Calculated properties

Calculations on HCl-induced splitting of Cd(OH)(H2O)2-SeH (CdSe model cluster) at its Cd–Se bond under aqueous conditions (3 further explicit waters, etchant at 1 mol/L, its parts already together, a path on which the metal first binds the new group) with PBE0-D3(BJ)/SMD//B3LYP-D4 (remark: this method missed its lab check; the change with temperature is unreliable; the metal has fewer neighbors than in many solids, so may react far more easily than its film; the metal may hold too few waters; ωB97M-V's barriers on metals are below measured ones) yield a base-10 logarithm of the per-bond Eyring rate in s⁻¹ at 80 °C and a pre-associated etchant concentration of 1 mol L⁻¹ of 4.2. With LC-ωPBE-D3(BJ)/SMD//B3LYP-D4, we obtain for the oxidation of the Si–Si bond in the silicon cluster model SiH2(SiH3)-SiH3 by HO2⁻ in aqueous solution (no further explicit waters, etchant at 1 mol/L, multistep oxidation) (remark: this method missed its lab check; the change with temperature is unreliable; with so few waters the barrier may be far off) a log10 of the Eyring rate constant per bond (s⁻¹) at 80 °C and 1 M etchant of 5.3. Calculations on B-O bond cleavage in B(OH)2-OSi(OH)3 (a borosilicate glass cluster model) by F⁻ in aqueous solution (1 further explicit water, etchant at 1 mol/L, associative path) with DLPNO-CCSD(T)/CBS//B3LYP-D4 plus ωB97M-V/SMD solvation (remark: this method missed its lab check; the change with temperature is unreliable; with so few waters the barrier may be far off) yield a log10 of the Eyring rate constant per bond (s⁻¹) at 80 °C and 1 M etchant of 1.2. With PBE0-D3(BJ)/SMD//B3LYP-D4, we obtain for Si–Si bond scission in SiH2(OH)-SiH3 (Si cluster model) by aqueous F⁻ in the presence of NH4⁺ (3 further explicit waters, etchant at 1 mol/L, its parts already together, associative path) (remark: this method missed its lab check; the change with temperature is unreliable) a base-10 logarithm of the per-bond Eyring rate in s⁻¹ at 80 °C and a pre-associated etchant concentration of 1 mol L⁻¹ of 2.6.